First-principles data

1. ordered YSc0.5Al0.5N2 in C2/m, Sr_Y, 1 in 8: MS-B86bl (remark: doubtful: it includes the strain energy of another functional's geometry) substitutional energy 3.86 eV
2. CaIn2Te4 in Cccm, Br_Te (site 2 of 2), 1 in 16: PET-OMat-S+D3(BJ) (machine-learned potential) substitutional energy -1.01 eV
3. ordered In0.25Al0.75P0.5Sb0.5 in Cmm2, Ge_Sb, 1 in 8: r2SCAN+SOC (remark: doubtful: it includes the strain energy of another functional's geometry) substitutional energy 0.86 eV
4. Hf2MnRh in P4/mmm, Fe_Mn, 1 in 8: MACE-MPA-0 (machine-learned potential) substitutional energy 0.03 eV
5. Zn4HfSnO8 in P2/m, F_O (next to 2 Sn and 2 Zn), 1 in 16: r2SCAN+D3(BJ)-ATM substitutional energy 0.89 eV
6. MgPt3O6 in Cmmm, Li_Mg, 1 in 4: AM05 (remark: doubtful: it includes the strain energy of another functional's geometry) substitutional energy 2.07 eV
7. Zr3O in R-3c, Bi_Zr, 1 in 24: PET-OMat-S (machine-learned potential) substitutional energy 1.18 eV
8. TaWMoCo9 in R3m, Nb_Ta, 1 in 4: DFT-LDA (remark: doubtful: it includes the strain energy of another functional's geometry) substitutional energy 0.34 eV
9. SrTiO3 in R-3c, Ba_Sr, 1 in 8: MACE-MPA-0+D3(BJ) (machine-learned potential) substitutional energy 0.46 eV
10. CuCNS in P63mc, In_Cu, 1 in 18: AM05 (remark: doubtful: it includes the strain energy of another functional's geometry) substitutional energy 0.68 eV
11. ordered Mg0.4Hg0.4Zn0.2S in Cm, I_S (next to 2 Hg, 1 Mg and 1 Zn), 1 in 15: LAK (remark: doubtful: it includes the strain energy of another functional's geometry) substitutional energy 1.40 eV
12. alpha-Sn in Fd-3m, Ni substituting for Sn, 1 in 32: BEEF-vdW (remark: doubtful) substitutional energy 1.14 eV